Relaxed structures from a DFT study of a neutral Bi atom on Si's site in clean Si(001)-2×1, strained by −3.0% in its plane

They can include metastable forms and reference structures, such as a clean host or a free molecule. Learned potentials proposed many of the starting structures, and made any amorphous part.

A slab (BiH32Si223, net moment 1 μB), relaxed in r2SCAN+rVV10 with the first 64 atoms held:
256
Lattice="14.9135 0 0 0 14.9135 0 0 0 32.5" pbc="T T F"
H 1.111 1.864 6
H 2.618 1.864 6
H 4.839 1.864 6
H 6.346 1.864 6
H 8.568 1.864 6
H 10.074 1.864 6
H 12.296 1.864 6
H 13.803 1.864 6
H 1.111 5.593 6
H 2.618 5.593 6
H 4.839 5.593 6
H 6.346 5.593 6
H 8.568 5.593 6
H 10.074 5.593 6
H 12.296 5.593 6
H 13.803 5.593 6
H 1.111 9.321 6
H 2.618 9.321 6
H 4.839 9.321 6
H 6.346 9.321 6
H 8.568 9.321 6
H 10.074 9.321 6
H 12.296 9.321 6
H 13.803 9.321 6
H 1.111 13.049 6
H 2.618 13.049 6
H 4.839 13.049 6
H 6.346 13.049 6
H 8.568 13.049 6
H 10.074 13.049 6
H 12.296 13.049 6
H 13.803 13.049 6
Si 0 1.864 6.993
Si 3.728 1.864 6.993
Si 7.457 1.864 6.993
Si 11.185 1.864 6.993
Si 0 5.593 6.993
Si 3.728 5.593 6.993
Si 7.457 5.593 6.993
Si 11.185 5.593 6.993
Si 0 9.321 6.993
Si 3.728 9.321 6.993
Si 7.457 9.321 6.993
Si 11.185 9.321 6.993
Si 0 13.049 6.993
Si 3.728 13.049 6.993
Si 7.457 13.049 6.993
Si 11.185 13.049 6.993
Si 0 0 8.38
Si 3.728 0 8.38
Si 7.457 0 8.38
Si 11.185 0 8.38
Si 0 3.728 8.38
Si 3.728 3.728 8.38
Si 7.457 3.728 8.38
Si 11.185 3.728 8.38
Si 0 7.457 8.38
Si 3.728 7.457 8.38
Si 7.457 7.457 8.38
Si 11.185 7.457 8.38
Si 0 11.185 8.38
Si 3.728 11.185 8.38
Si 7.457 11.185 8.38
Si 11.185 11.185 8.38
Si 1.864 0 9.765
Si 5.593 0 9.771
Si 9.321 0 9.765
Si 13.05 0.002 9.77
Si 1.864 3.728 9.765
Si 5.592 3.729 9.771
Si 9.321 3.728 9.765
Si 13.049 3.728 9.771
Si 1.864 7.457 9.765
Si 5.593 7.457 9.771
Si 9.321 7.457 9.765
Si 13.049 7.457 9.771
Si 1.864 11.185 9.765
Si 5.592 11.185 9.771
Si 9.321 11.185 9.765
Si 13.049 11.184 9.77
Si 1.864 1.864 11.15
Si 5.593 1.864 11.162
Si 9.321 1.864 11.15
Si 13.049 1.865 11.164
Si 1.864 5.593 11.15
Si 5.593 5.593 11.163
Si 9.321 5.593 11.15
Si 13.049 5.593 11.163
Si 1.864 9.321 11.15
Si 5.593 9.321 11.162
Si 9.321 9.321 11.15
Si 13.049 9.32 11.164
Si 1.864 13.049 11.151
Si 5.593 13.049 11.162
Si 9.321 13.049 11.151
Si 13.049 13.049 11.158
Si 0.008 1.864 12.546
Si 3.721 1.863 12.545
Si 7.464 1.864 12.545
Si 11.178 1.864 12.546
Si 0.007 5.592 12.546
Si 3.721 5.593 12.545
Si 7.464 5.592 12.545
Si 11.178 5.593 12.546
Si 0.008 9.321 12.546
Si 3.721 9.321 12.545
Si 7.464 9.322 12.545
Si 11.177 9.321 12.547
Si 0.004 13.048 12.542
Si 7.463 13.049 12.545
Si 3.722 13.05 12.545
Si 11.181 13.05 12.542
Si 3.714 0 13.935
Si 7.466 -0.001 13.934
Si 0.015 3.729 13.937
Si 3.718 3.728 13.933
Si 7.474 3.728 13.935
Si 11.176 3.729 13.935
Si 0.009 7.456 13.935
Si 3.711 7.458 13.935
Si 7.467 7.457 13.933
Si 11.17 7.456 13.937
Si 0.012 11.187 13.934
Si 3.719 11.186 13.934
Si 7.471 11.185 13.935
Si 11.178 11.188 13.932
Si 0.008 14.911 13.932
Si 11.173 14.912 13.934
Si 5.59 -0.001 15.302
Si 13.048 0.002 15.302
Si 1.869 3.728 15.349
Si 5.596 3.725 15.297
Si 9.326 3.728 15.35
Si 13.052 3.728 15.302
Si 1.86 7.457 15.35
Si 5.59 7.46 15.297
Si 9.316 7.457 15.349
Si 13.047 7.457 15.302
Si 1.866 11.191 15.343
Si 5.595 11.186 15.302
Si 9.327 11.191 15.344
Si 13.05 11.184 15.302
Si 1.858 14.908 15.344
Si 9.319 14.908 15.343
Si 1.856 1.857 16.739
Si 5.594 1.865 16.683
Si 9.332 1.857 16.74
Si 13.053 1.866 16.686
Si 1.862 5.592 16.75
Si 5.593 5.593 16.671
Si 9.323 5.593 16.75
Si 13.049 5.592 16.681
Si 1.853 9.328 16.739
Si 5.591 9.32 16.683
Si 9.329 9.328 16.739
Si 13.046 9.319 16.685
Si 5.593 13.049 16.684
Si 13.049 13.049 16.679
Si 1.869 13.049 16.75
Si 9.316 13.05 16.751
Si 3.753 1.844 18.092
Si 7.436 1.851 18.093
Si 11.222 1.859 18.107
Si 14.883 1.869 18.111
Si 3.769 5.595 18.098
Si 7.417 5.59 18.099
Si 11.221 5.597 18.106
Si 14.878 5.588 18.106
Si 3.749 9.335 18.092
Si 7.433 9.341 18.092
Si 11.216 9.316 18.111
Si 14.877 9.326 18.107
Si 7.418 13.047 18.112
Si 14.882 13.046 18.099
Si 3.767 13.051 18.112
Si 11.217 13.053 18.099
Si 7.419 0 19.501
Si 3.734 3.715 19.465
Si 7.425 3.717 19.478
Si 11.229 3.73 19.488
Si 14.847 3.733 19.509
Si 3.76 7.468 19.478
Si 7.452 7.47 19.465
Si 11.251 7.452 19.509
Si 14.87 7.455 19.487
Si 3.766 11.185 19.501
Si 7.382 11.187 19.512
Si 11.219 11.19 19.486
Si 14.843 11.19 19.499
Si 3.804 14.912 19.511
Si 11.255 14.908 19.499
Si 14.88 14.909 19.485
Si 9.337 -0.001 20.786
Si 1.851 3.728 20.804
Si 9.324 3.733 20.794
Si 1.862 7.452 20.793
Si 9.334 7.457 20.804
Si 1.848 11.186 20.785
Si 9.307 11.192 20.782
Si 1.878 14.906 20.782
Si 5.569 3.556 20.884
Si 5.616 7.629 20.884
Si 13.024 3.728 20.99
Si 13.075 7.457 20.99
Si 5.563 11.198 21.007
Si 13.019 11.197 20.977
Si 5.622 14.901 21.007
Si 13.079 14.902 20.976
Si 1.856 1.854 22.148
Si 9.331 1.866 22.146
Si 1.855 9.319 22.145
Si 9.33 9.331 22.149
Si 1.816 5.596 22.174
Si 9.369 5.59 22.175
Si 1.864 13.047 22.159
Si 9.32 13.051 22.159
Si 13.049 1.849 22.391
Si 13.05 5.593 22.416
Si 13.051 9.336 22.391
Si 5.593 13.05 22.436
Si 13.049 13.049 22.416
Si 5.596 1.832 22.459
Si 5.59 9.353 22.459
Bi 5.593 5.593 22.553
Si 11.105 1.743 23.684
Si 3.605 1.774 23.717
Si 0.075 1.95 23.688
Si 7.583 1.975 23.714
Si 0.054 5.463 23.735
Si 11.131 5.721 23.734
Si 3.603 9.21 23.714
Si 11.111 9.234 23.689
Si 0.081 9.441 23.683
Si 7.58 9.411 23.717
Si 0.088 12.92 23.708
Si 7.549 12.911 23.718
Si 3.636 13.188 23.718
Si 11.096 13.178 23.708
Si 7.821 5.422 23.928
Si 3.364 5.763 23.928
Si 10.285 3.721 24.516
Si 0.903 7.463 24.515
Si 2.728 11.209 24.451
Si 10.204 11.201 24.465
Si 0.981 14.897 24.465
Si 8.457 14.889 24.451
Si 2.63 3.691 24.572
Si 8.554 7.494 24.572
Si 3.183 0.018 25.249
Si 10.655 0.013 25.234
Si 0.529 11.172 25.235
Si 8.002 11.168 25.25
Si 0.412 3.679 25.255
Si 10.772 7.505 25.255
Si 8.105 3.611 25.374
Si 3.082 7.574 25.373

A slab (BiH32Si223, net moment 1 μB), relaxed in r2SCAN+rVV10 with the first 64 atoms held:
256
Lattice="14.9135 0 0 0 14.9135 0 0 0 32.5" pbc="T T F"
H 1.111 1.864 6
H 2.618 1.864 6
H 4.839 1.864 6
H 6.346 1.864 6
H 8.568 1.864 6
H 10.074 1.864 6
H 12.296 1.864 6
H 13.803 1.864 6
H 1.111 5.593 6
H 2.618 5.593 6
H 4.839 5.593 6
H 6.346 5.593 6
H 8.568 5.593 6
H 10.074 5.593 6
H 12.296 5.593 6
H 13.803 5.593 6
H 1.111 9.321 6
H 2.618 9.321 6
H 4.839 9.321 6
H 6.346 9.321 6
H 8.568 9.321 6
H 10.074 9.321 6
H 12.296 9.321 6
H 13.803 9.321 6
H 1.111 13.049 6
H 2.618 13.049 6
H 4.839 13.049 6
H 6.346 13.049 6
H 8.568 13.049 6
H 10.074 13.049 6
H 12.296 13.049 6
H 13.803 13.049 6
Si 0 1.864 6.993
Si 3.728 1.864 6.993
Si 7.457 1.864 6.993
Si 11.185 1.864 6.993
Si 0 5.593 6.993
Si 3.728 5.593 6.993
Si 7.457 5.593 6.993
Si 11.185 5.593 6.993
Si 0 9.321 6.993
Si 3.728 9.321 6.993
Si 7.457 9.321 6.993
Si 11.185 9.321 6.993
Si 0 13.049 6.993
Si 3.728 13.049 6.993
Si 7.457 13.049 6.993
Si 11.185 13.049 6.993
Si 0 0 8.38
Si 3.728 0 8.38
Si 7.457 0 8.38
Si 11.185 0 8.38
Si 0 3.728 8.38
Si 3.728 3.728 8.38
Si 7.457 3.728 8.38
Si 11.185 3.728 8.38
Si 0 7.457 8.38
Si 3.728 7.457 8.38
Si 7.457 7.457 8.38
Si 11.185 7.457 8.38
Si 0 11.185 8.38
Si 3.728 11.185 8.38
Si 7.457 11.185 8.38
Si 11.185 11.185 8.38
Si 1.864 0 9.765
Si 5.592 0 9.771
Si 9.321 0 9.765
Si 13.049 0.002 9.77
Si 1.864 3.728 9.765
Si 5.593 3.729 9.771
Si 9.321 3.728 9.765
Si 13.05 3.728 9.771
Si 1.864 7.457 9.765
Si 5.592 7.457 9.771
Si 9.321 7.457 9.765
Si 13.049 7.457 9.771
Si 1.864 11.185 9.765
Si 5.593 11.185 9.771
Si 9.321 11.185 9.765
Si 13.05 11.183 9.77
Si 1.864 1.864 11.15
Si 5.593 1.865 11.162
Si 9.321 1.864 11.15
Si 13.049 1.865 11.164
Si 1.864 5.593 11.15
Si 5.593 5.593 11.163
Si 9.321 5.593 11.15
Si 13.049 5.593 11.163
Si 1.864 9.321 11.15
Si 5.593 9.321 11.162
Si 9.321 9.321 11.15
Si 13.049 9.32 11.164
Si 1.864 13.05 11.151
Si 5.593 13.049 11.161
Si 9.321 13.049 11.151
Si 13.049 13.049 11.158
Si 0.008 1.864 12.546
Si 3.721 1.864 12.545
Si 7.464 1.863 12.545
Si 11.177 1.865 12.547
Si 0.007 5.593 12.546
Si 3.721 5.593 12.545
Si 7.464 5.593 12.545
Si 11.178 5.592 12.546
Si 0.008 9.32 12.547
Si 3.721 9.322 12.545
Si 7.464 9.321 12.545
Si 11.177 9.321 12.546
Si 3.722 13.049 12.545
Si 7.463 13.05 12.545
Si 11.181 13.049 12.542
Si 0.004 13.05 12.542
Si 3.72 0 13.934
Si 7.471 0 13.935
Si 0.009 3.729 13.935
Si 3.711 3.728 13.935
Si 7.467 3.728 13.933
Si 11.17 3.729 13.937
Si 0.015 7.456 13.937
Si 3.718 7.458 13.933
Si 7.474 7.457 13.935
Si 11.176 7.457 13.935
Si 0.007 11.187 13.931
Si 3.714 11.186 13.935
Si 7.466 11.185 13.934
Si 11.173 11.187 13.934
Si 0.012 14.912 13.934
Si 11.178 14.911 13.931
Si 5.595 -0.001 15.302
Si 13.051 0.001 15.302
Si 1.86 3.728 15.35
Si 5.59 3.725 15.297
Si 9.316 3.728 15.35
Si 13.047 3.728 15.302
Si 1.869 7.457 15.35
Si 5.596 7.46 15.297
Si 9.326 7.457 15.35
Si 13.052 7.457 15.302
Si 1.858 11.191 15.343
Si 5.59 11.186 15.302
Si 9.319 11.191 15.343
Si 13.048 11.184 15.302
Si 1.867 14.908 15.343
Si 9.327 14.907 15.343
Si 1.853 1.857 16.74
Si 5.591 1.865 16.682
Si 9.33 1.856 16.74
Si 13.046 1.866 16.684
Si 5.593 5.593 16.673
Si 13.049 5.593 16.682
Si 1.856 9.329 16.74
Si 5.594 9.32 16.681
Si 9.332 9.328 16.74
Si 13.053 9.319 16.684
Si 1.869 13.05 16.75
Si 5.593 13.049 16.685
Si 9.316 13.049 16.75
Si 13.049 13.049 16.68
Si 1.863 5.593 16.75
Si 9.323 5.592 16.75
Si 7.432 1.843 18.091
Si 3.75 1.851 18.092
Si 11.217 1.869 18.11
Si 14.877 1.859 18.106
Si 3.768 5.59 18.1
Si 7.417 5.595 18.1
Si 11.22 5.588 18.107
Si 14.879 5.597 18.107
Si 3.753 9.342 18.091
Si 7.435 9.334 18.092
Si 11.222 9.326 18.106
Si 14.882 9.316 18.11
Si 3.766 13.048 18.112
Si 11.217 13.046 18.099
Si 7.419 13.051 18.112
Si 14.882 13.053 18.099
Si 3.765 0.001 19.501
Si 7.381 -0.001 19.511
Si 3.761 3.716 19.48
Si 7.453 3.714 19.464
Si 11.252 3.732 19.509
Si 14.87 3.73 19.487
Si 3.732 7.471 19.464
Si 7.424 7.469 19.479
Si 11.229 7.456 19.487
Si 14.847 7.454 19.509
Si 3.804 11.187 19.511
Si 7.421 11.184 19.5
Si 11.255 11.189 19.499
Si 14.881 11.189 19.485
Si 11.218 14.909 19.485
Si 14.843 14.909 19.499
Si 1.847 0.001 20.786
Si 1.862 3.732 20.794
Si 9.335 3.725 20.805
Si 1.85 7.46 20.805
Si 9.323 7.454 20.794
Si 1.879 11.19 20.782
Si 9.338 11.184 20.786
Si 9.306 14.908 20.782
Si 5.618 3.553 20.885
Si 5.567 7.632 20.885
Si 13.076 3.727 20.99
Si 13.023 7.458 20.99
Si 5.623 11.198 21.006
Si 13.079 11.196 20.976
Si 5.562 14.901 21.006
Si 13.019 14.902 20.976
Si 1.852 1.867 22.152
Si 9.328 1.853 22.155
Si 1.818 5.59 22.169
Si 9.368 5.596 22.169
Si 1.858 9.332 22.155
Si 9.333 9.319 22.152
Si 9.32 13.048 22.154
Si 1.865 13.051 22.154
Si 13.05 1.849 22.392
Si 13.049 5.593 22.413
Si 13.049 9.336 22.393
Si 5.592 13.049 22.432
Si 13.049 13.049 22.414
Si 5.589 1.83 22.461
Bi 5.593 5.593 22.548
Si 5.596 9.355 22.461
Si 0.077 1.738 23.689
Si 7.577 1.766 23.721
Si 3.604 1.981 23.718
Si 11.112 1.956 23.693
Si 11.129 5.47 23.729
Si 0.056 5.716 23.729
Si 0.074 9.229 23.693
Si 7.582 9.205 23.718
Si 3.608 9.419 23.721
Si 11.108 9.447 23.689
Si 3.635 12.917 23.713
Si 11.095 12.927 23.704
Si 0.09 13.171 23.704
Si 7.55 13.181 23.713
Si 3.366 5.432 23.922
Si 7.82 5.755 23.922
Si 0.903 3.716 24.509
Si 10.282 7.469 24.511
Si 0.982 11.195 24.463
Si 8.454 11.204 24.452
Si 2.731 14.895 24.451
Si 10.203 14.903 24.463
Si 8.549 3.683 24.573
Si 2.638 7.503 24.574
Si 0.532 0.003 25.234
Si 8.002 0.007 25.25
Si 3.183 11.178 25.25
Si 10.653 11.182 25.234
Si 10.769 3.689 25.253
Si 0.417 7.496 25.254
Si 3.082 3.622 25.371
Si 8.103 7.564 25.372

A slab (BiH32Si223, net moment 1 μB), relaxed in r2SCAN+rVV10 with the first 64 atoms held:
256
Lattice="14.9135 0 0 0 14.9135 0 0 0 32.5" pbc="T T F"
H 1.111 1.864 6
H 2.618 1.864 6
H 4.839 1.864 6
H 6.346 1.864 6
H 8.568 1.864 6
H 10.074 1.864 6
H 12.296 1.864 6
H 13.803 1.864 6
H 1.111 5.593 6
H 2.618 5.593 6
H 4.839 5.593 6
H 6.346 5.593 6
H 8.568 5.593 6
H 10.074 5.593 6
H 12.296 5.593 6
H 13.803 5.593 6
H 1.111 9.321 6
H 2.618 9.321 6
H 4.839 9.321 6
H 6.346 9.321 6
H 8.568 9.321 6
H 10.074 9.321 6
H 12.296 9.321 6
H 13.803 9.321 6
H 1.111 13.049 6
H 2.618 13.049 6
H 4.839 13.049 6
H 6.346 13.049 6
H 8.568 13.049 6
H 10.074 13.049 6
H 12.296 13.049 6
H 13.803 13.049 6
Si 0 1.864 6.993
Si 3.728 1.864 6.993
Si 7.457 1.864 6.993
Si 11.185 1.864 6.993
Si 0 5.593 6.993
Si 3.728 5.593 6.993
Si 7.457 5.593 6.993
Si 11.185 5.593 6.993
Si 0 9.321 6.993
Si 3.728 9.321 6.993
Si 7.457 9.321 6.993
Si 11.185 9.321 6.993
Si 0 13.049 6.993
Si 3.728 13.049 6.993
Si 7.457 13.049 6.993
Si 11.185 13.049 6.993
Si 0 0 8.38
Si 3.728 0 8.38
Si 7.457 0 8.38
Si 11.185 0 8.38
Si 0 3.728 8.38
Si 3.728 3.728 8.38
Si 7.457 3.728 8.38
Si 11.185 3.728 8.38
Si 0 7.457 8.38
Si 3.728 7.457 8.38
Si 7.457 7.457 8.38
Si 11.185 7.457 8.38
Si 0 11.185 8.38
Si 3.728 11.185 8.38
Si 7.457 11.185 8.38
Si 11.185 11.185 8.38
Si 1.864 0.003 9.762
Si 5.593 -0.001 9.772
Si 9.321 0.001 9.764
Si 13.05 0 9.772
Si 1.864 3.729 9.763
Si 5.592 3.728 9.772
Si 9.321 3.728 9.764
Si 13.049 3.728 9.772
Si 1.864 7.457 9.764
Si 5.593 7.457 9.772
Si 9.321 7.457 9.764
Si 13.05 7.456 9.772
Si 1.864 11.183 9.762
Si 5.592 11.186 9.773
Si 9.321 11.185 9.764
Si 13.049 11.185 9.773
Si 1.864 1.865 11.148
Si 9.321 1.864 11.15
Si 1.864 5.592 11.148
Si 9.321 5.592 11.149
Si 1.864 9.32 11.149
Si 9.321 13.05 11.148
Si 1.863 13.05 11.141
Si 5.592 1.864 11.164
Si 13.05 1.864 11.164
Si 5.592 5.592 11.165
Si 13.05 5.592 11.165
Si 5.592 9.321 11.164
Si 9.321 9.321 11.15
Si 13.05 9.321 11.164
Si 5.591 13.049 11.166
Si 13.05 13.05 11.165
Si 0.01 1.865 12.546
Si 3.719 1.864 12.545
Si 7.465 1.863 12.545
Si 11.178 1.864 12.546
Si 0.01 5.591 12.547
Si 3.718 5.592 12.545
Si 7.465 5.591 12.545
Si 11.177 5.593 12.546
Si 0.009 9.32 12.547
Si 3.718 9.32 12.546
Si 7.465 9.321 12.546
Si 11.178 9.322 12.546
Si 7.467 13.049 12.545
Si 0.014 13.05 12.542
Si 3.712 13.051 12.54
Si 11.176 13.051 12.545
Si 0.017 -0.001 13.933
Si 3.702 -0.001 13.932
Si 7.467 -0.001 13.935
Si 11.168 0 13.936
Si 0.02 3.728 13.938
Si 3.714 3.729 13.935
Si 7.474 3.727 13.935
Si 11.178 3.728 13.935
Si 0.013 7.455 13.936
Si 3.707 7.455 13.936
Si 7.466 7.456 13.934
Si 11.169 7.457 13.935
Si 0.025 11.188 13.932
Si 3.709 11.189 13.93
Si 7.476 11.186 13.936
Si 11.176 11.187 13.935
Si 5.594 3.726 15.294
Si 9.327 3.724 15.35
Si 13.056 3.728 15.299
Si 5.586 7.455 15.295
Si 9.317 7.459 15.349
Si 13.048 7.457 15.297
Si 5.588 11.195 15.285
Si 13.061 11.198 15.289
Si 5.581 14.904 15.288
Si 13.052 14.911 15.291
Si 1.859 0.004 15.361
Si 9.317 0 15.354
Si 1.869 3.726 15.359
Si 1.859 7.454 15.359
Si 1.869 11.181 15.36
Si 9.328 11.186 15.353
Si 5.578 1.853 16.661
Si 13.059 1.858 16.671
Si 5.586 5.589 16.674
Si 9.323 5.591 16.745
Si 13.055 5.593 16.678
Si 5.576 9.332 16.656
Si 13.066 9.333 16.66
Si 5.589 13.048 16.677
Si 13.055 13.055 16.679
Si 1.863 1.868 16.769
Si 9.322 1.864 16.756
Si 1.864 5.59 16.761
Si 1.865 9.315 16.764
Si 9.323 9.32 16.752
Si 1.865 13.049 16.757
Si 9.323 13.05 16.755
Si 7.401 1.843 18.083
Si 11.236 1.849 18.097
Si 3.772 1.858 18.115
Si 14.869 1.873 18.12
Si 3.768 5.585 18.113
Si 7.419 5.585 18.09
Si 11.223 5.594 18.098
Si 14.875 5.591 18.116
Si 3.773 9.31 18.112
Si 7.399 9.343 18.075
Si 11.244 9.339 18.083
Si 14.872 9.322 18.114
Si 3.766 13.046 18.109
Si 7.417 13.046 18.102
Si 11.229 13.062 18.105
Si 14.879 13.054 18.111
Si 7.371 7.472 19.443
Si 11.262 0.002 19.515
Si 14.874 0.005 19.504
Si 3.772 3.723 19.508
Si 7.326 3.709 19.465
Si 11.256 3.721 19.475
Si 14.818 3.737 19.521
Si 3.82 7.444 19.509
Si 11.315 7.473 19.467
Si 14.869 7.454 19.506
Si 3.77 11.178 19.495
Si 7.379 11.186 19.498
Si 11.233 11.195 19.485
Si 14.838 11.188 19.501
Si 3.812 14.906 19.506
Si 7.42 14.906 19.494
Si 9.282 3.532 20.637
Si 9.336 7.665 20.604
Si 1.887 0.003 20.778
Si 1.842 3.719 20.776
Si 1.889 7.461 20.771
Si 1.847 11.182 20.775
Si 9.311 11.226 20.761
Si 9.334 14.909 20.789
Si 13.078 0.011 21.008
Si 5.567 3.715 21.026
Si 13.009 3.735 21.039
Si 5.635 7.435 21.016
Si 13.078 7.449 21.03
Si 5.568 11.176 20.995
Si 13.024 11.192 20.993
Si 5.629 14.901 20.998
Si 1.878 5.592 22.127
Si 1.871 9.319 22.149
Si 9.33 9.379 22.125
Si 1.869 13.048 22.139
Si 9.337 1.831 22.175
Si 1.869 1.862 22.158
Bi 9.369 5.618 22.19
Si 9.324 13.056 22.162
Si 5.614 1.839 22.436
Si 5.601 9.309 22.42
Si 13.056 9.332 22.423
Si 5.606 13.035 22.426
Si 13.051 13.052 22.423
Si 13.035 1.865 22.453
Si 5.621 5.575 22.469
Si 13.053 5.597 22.492
Si 3.649 1.732 23.715
Si 11.07 1.837 23.727
Si 0.094 1.99 23.719
Si 7.57 1.956 23.725
Si 0.135 5.472 23.703
Si 3.63 5.7 23.693
Si 3.645 9.191 23.711
Si 11.09 9.219 23.688
Si 0.1 9.442 23.715
Si 7.577 9.373 23.675
Si 0.101 12.936 23.701
Si 7.556 12.89 23.727
Si 3.639 13.157 23.699
Si 11.102 13.187 23.722
Si 7.4 5.393 24.026
Si 11.262 5.662 24.033
Si 10.194 11.204 24.444
Si 0.999 0.005 24.453
Si 2.747 3.714 24.459
Si 8.435 7.393 24.528
Si 1.015 7.462 24.455
Si 2.74 11.175 24.451
Si 8.473 14.873 24.453
Si 10.418 3.709 24.95
Si 10.666 0.035 25.22
Si 3.213 7.443 25.243
Si 8 11.121 25.231
Si 0.542 11.193 25.243
Si 3.199 14.898 25.243
Si 0.552 3.733 25.253
Si 10.645 7.544 25.304
Si 8.034 3.597 25.376
